DFT results

platinum zinc germanide PtZn2Ge [No. 194], under biaxial strain of +3% in the (0001) plane by HSE => density of states within about 0.2 eV of the Fermi level 0.131 states/eV per atom
Ti-Fe compound Ti2Fe [No. 139], under biaxial strain of +0.5% in the (110) plane by PET-OMat-S (machine-learned potential) => energy relative to the unstrained cell 0.432 meV/atom, mean in-plane stress, positive in tension 0.951 GPa
Cr-In compound CrIn [No. 227] by r²SCAN+rVV10 => volume 19 Å³ per atom
copper gallium aluminum selenide Cu2GaAlSe4 [No. 39], under biaxial strain of +1.2% in the (001) plane by r²SCAN => longest distance from Ga to its first shell of neighbours 2.508 Å, strain normal to the (001) plane -1.451 %
Mn-Co-Ga compound MnCo2Ga3 [No. 123] by r²SCAN => net moment 0.4 μB per atom
C3NH5Cl, ultrathin sheet by HSEsol => calculated smallest direct gap 5.588 eV
V-Fe-Co compound V2FeCo3 [No. 5], under biaxial strain of +1.5% in the (001) plane by GGA-PBEsol => density of states within about 0.2 eV of the Fermi level 1.216 states/eV per atom, spin polarisation near the Fermi level -26.33 %, largest spin moment on one atom 1.889 μB, mean in-plane stress, positive in tension 6.189 GPa
CaIn2PbCl6 [R3] by PET-OMAD-S (machine-learned potential) (remark: without LO-TO splitting) => top optical phonon 239 cm⁻¹
Cu2SiS2Te [No. 44] by GGA-PBEsol => transverse speed of sound in a polycrystal 2.630 km/s, elastic Debye temperature 324.2 K
lutetium gallium fluoride LuGaF6 [No. 148] by HSE => volume 16 Å³ per atom
Ta-Cu-Ag-Ga compound Ta4CuAgGa2 [No. 6] by r²SCAN => mean distance from the Ta site to its 14 nearest neighbours 2.997 Å
ZrAuSn [P63mc] by GGA-PBEsol => energy of formation -0.5 eV per atom
NbSi7C8 [No. 156] by DFT-LDA => density of states within about 0.4 eV of the Fermi level 0.130 states/eV per atom
Ag-Cd compound AgCd [No. 221], under biaxial strain of +1.5% in the (001) plane by WC => density of states within about 0.2 eV of the Fermi level 0.253 states/eV per atom, mean Fermi velocity 15.17 10⁵ m/s, mean in-plane stress, positive in tension 0.085 GPa
CoPtPd2Si5 [P3m1], -1.5% uniaxial strain along [0001] by r²SCAN => volume 15 Å³ per atom
In-Bi compound InBi [No. 225] by r²SCAN => bulk modulus 48 GPa